Q: What does r2SCAN+rVV10 on r2SCAN geometries give for an extra Ir atom in amorphous Zr2Al2O7 (charge +2, Fermi level at mid-gap, mean over cells' lowest sites) (remark: not checked against measurements; a learned potential made the glass)?
A: The solution energy (against bulk Ir) is 3.47 eV and the solution energy (against a free Ir atom) is -4.11 eV.

Task: estimate the transition-state theory on r2SCAN+rVV10 with PBEsol's prefactor result for one adsorbed iridium atom at a step with a triangular microfacet (B type) on the (111) surface of palladium (remark: this method missed its lab check on barriers; the adatom is metastable, as it's lower once it enters or rearranges the surface; the slab's magnetism may be an artefact).
Answer: rate per path of hopping along the step's foot (25 °C) 29 s⁻¹, rate per path of hopping along the step's foot (100 °C) 4400 s⁻¹, rate per path of hopping along the step's foot (250 °C) 1.3e+06 s⁻¹ and rate per path of hopping along the step's foot (400 °C) 3.2e+07 s⁻¹

Task: estimate the DFT-r2SCAN result for antipolar orthorhombic (Pbca) Hf0.5Zr0.5O2 with Sr on 3.12% of the cation sites and compensating vacancies on 1.56% of the O sites (clamped to the polar phase's (111) plane at +2% biaxial strain, in its own lowest orientation, one quasi-random Zr16Hf15SrO63 cell) (remark: not checked against measurements).
Answer: shortest edge of the pseudocubic cell 5.095 Å, middle edge of the pseudocubic cell 5.143 Å and longest edge of the pseudocubic cell 5.312 Å

Task: estimate the rev-vdW-DF2 result for the CH3 adsorbate on Ir(211) with an existing adlayer of 1.6 C5H4Me per nm² (1.82 nm² surface supercell).
Answer: shortest bond from adsorbate C to surface Ir 2.10 Å, shortest bond from adsorbate H to surface Ir 1.88 Å and longest C-H bond length within the adsorbate 1.19 Å